Simulation summary

According to PBEsol, an anatase-type TiO2–HfO2 superlattice with (001) stacking (alternating 2 and 2 cation layers, stress-free, space group P21/m, axes of the ideal anatase cell with a ≤ b) (remark: the same calculation in PBEsol on the r2SCAN+rVV10 structure missed its lab check) has an optical permittivity along a of 5.24, an optical permittivity along b of 5.11 and an optical permittivity along c of 4.88. At the LDA level, the RP-type layered perovskite Ba2ZrO4 (pseudomorphic (001) layer, in-plane strain εxx = εyy = +2%, P42/ncm, indexed on the ideal RP cell with b ≥ a) (remark: the same calculation in PBEsol on the r2SCAN+rVV10 structure missed its lab check) shows an optical permittivity along a of 4.48, an optical permittivity along b of 4.48 and an optical permittivity along c of 4.63. At the PBEsol on r2SCAN+rVV10 geometries level, the rutile modification of TiO2 ((100) film strained 25% of the way to the lattice of RhO2, space group Pnnm, the ideal rutile cell's axes) (remark: this method missed its lab check) shows an optical permittivity along a of 7.53, an optical permittivity along b of 7.50 and an optical permittivity along c of 8.88. According to PBEsol on r2SCAN+rVV10 geometries, anatase TiO2 with 2 In for Ti and 2 F for O in 8 formula units (lowest arrangement found, stress-free, space group P-421m, the ideal anatase cell's axes a ≤ b) (remark: this method missed its lab check) has an optical permittivity along a of 5.57, an optical permittivity along b of 5.57 and an optical permittivity along c of 5.52. At the LDA level, the rutile modification of TiO2 (C2/c film in (111) orientation, epitaxial strain η = +2%, ideal rutile axes labeled so that a ≤ b) (remark: the same calculation in PBEsol on the r2SCAN+rVV10 structure missed its lab check; functionals give different space groups) shows an optical permittivity along a of 7.14, an optical permittivity along b of 7.14 and an optical permittivity along c of 8.83. At the LDA level, the perovskite modification of BaTiO3 (R3m phase, no external stress, a ≤ b ≤ c in pseudocubic notation) (remark: the same calculation in PBEsol on the r2SCAN+rVV10 structure missed its lab check) shows an optical permittivity along a of 6.27, an optical permittivity along b of 6.27 and an optical permittivity along c of 6.30. According to PBEsol on r2SCAN+rVV10 geometries, MgO (rock salt) ((111) film at 0% biaxial strain, space group Fm-3m, pseudocubic axes a ≤ b ≤ c) (remark: this method missed its lab check) has an optical permittivity along a of 3.15, an optical permittivity along b of 3.15 and an optical permittivity along c of 3.15. At the LDA level, SrTiO3 in the perovskite structure with 1 La and 1 Al substituting for Sr and Ti, respectively, per 4 f.u. (lowest arrangement found, (001) film clamped to the lattice of SrVO3, space group P2, pseudocubic axes a ≤ b) (remark: the same calculation in PBEsol on the r2SCAN+rVV10 structure missed its lab check; for one orientation of the dopants) shows an optical permittivity along a of 5.65, an optical permittivity along b of 5.79 and an optical permittivity along c of 5.69.